crystal	symmetry	case	theory	remark	result
ordered Ga0.25Al0.75P	P-43m	W(Ga), alloy with ordered site occupancies	r2SCAN with HSE06 band edges	a further charge may be stable; a charge may not be stable	q_max (stable charge states) 2 e
cubic ZnSe	-	Ir(Zn)	DD-RSH-CAM	spin-orbit coupling matters here, and is left out; less sure for a partly filled d or f shell	double donor level (+/2+) above E_v 0.33 eV; double donor level (+/2+) below E_c 2.75 eV; donor level (0/+) above E_v 0.78 eV; donor level (0/+) below E_c 2.30 eV; acceptor level (-/0) above E_v 2.49 eV; acceptor level (-/0) below E_c 0.59 eV
rutile GeO2	P42/mnm	Cd on Ge's site, charge -1, spin 1/2, about D2h symmetry, nucleus: Cd with 6 O at 2.07 to 2.11 Å, part of the defect and with the most spin	PBEsol on HSE06 geometries	the isotropic part lacks core polarization	¹¹¹Cd isotropic hyperfine coupling constant 187 MHz; b(¹¹¹Cd) [A∥ = a + 2b] 82.8 MHz
hexagonal GaN	-	Pb(Ga), charge 0, spin 1/2, about C3v symmetry, nucleus: N with 3 Ga at 1.92 Å and 1 Pb at 2.25 Å, with the most spin	PBEsol on HSE06 geometries	-	¹⁴N isotropic hyperfine coupling constant 49.1 MHz; ¹⁴N dipolar HFCC A_dip (A∥ = A_iso + 2A_dip) 8.28 MHz; C_Q(¹⁴N) 0.01 MHz; net unpaired spin inside the atomic Voronoi polyhedron 0.169 electrons